r²SCAN gives CeRu6B4 (space group P-6) a net spin moment of 0.00 μB/atom.

r²SCAN gives platinum boride (Pt<sub>9</sub>B) (space group P-31m) a D<sub>calc</sub> of 20.01 g/cm3, a cohesive energy of the solid of 5.79 eV per atom and a density of states at the Fermi energy of 1.15 per eV per atom.

r²SCAN gives LiSr<sub>4</sub>CuO<sub>10</sub>C<sub>2</sub> (space group I-42m) a net spin moment of 0.00 μB/atom.

r2SCAN+U gives ReMnBr<sub>2</sub>Cl<sub>4</sub> (space group C2) a volume of 27.4 Å^3/atom.

r2SCAN+U linear response gives PmNiO3 (space group Pnma) (transition: Curie) a T<sub>C</sub>^MFA (linear response) of 767 K, a Curie-Weiss temperature from linear response of 562 K, a linear-response magnon bandwidth W of 906 meV and a magnon stiffness (linear response) of 642 meV Å².

PBEsol+DMFT at 600 K, paramagnetic gives potassium iron oxide (K<sub>2</sub>FeO<sub>3</sub>) (space group Cmcm) (double counting: following, kelvin: 600) a DMFT band gap in the paramagnetic phase of 0.4 eV, a maximum persistent local magnetic moment along one axis in the paramagnetic state (DMFT) of 3.7 μB and a largest instantaneous local magnetic moment along one axis from DMFT of 3.86 μB.

GGA-PBE gives the La-Zr-Zn compound LaZr<sub>2</sub>Zn<sub>6</sub> (space group P6/mmm) a D<sub>calc</sub> of 6.81 g/cm3, a signed distance to the hull of all other phases (positive above) of 1 meV per atom, a cohesive energy of the solid of 2.91 eV per atom and a density of states at the Fermi energy of 0.77 per eV per atom.

r²SCAN predicts that NaMnF<sub>3</sub> (sodium manganese trifluoride) (space group P1) has a ΔH<sub>f</sub> of -2.92 eV per atom.

r²SCAN predicts that the Mg-Ag compound Mg<sub>5</sub>Ag (space group R-3m) has a volume of 21.4 Å^3/atom.

HSE predicts that Lu(CN2)F (space group Pmmm) has a net spin moment of 0.00 μB/atom.

In experiments on CuCl (F-43m), the cohesive energy is 142.7 kcal/mol. In experiments on CuCl (γ, zincblende, F-43m), the density is 4.14 g/cm³. r2SCAN+rVV10 predicts that rock-salt cuprous chloride has a D<sub>calc</sub> of 5.11 g/cm3, a signed distance to the hull of all other phases (positive above) of 170 meV per atom and a cohesive energy of the solid of 3.19 eV per atom.

r²SCAN gives beryllium aluminum phosphide (Be<sub>9</sub>Al<sub>2</sub>P<sub>8</sub>) (space group P-4) a volume of 14.7 Å^3/atom.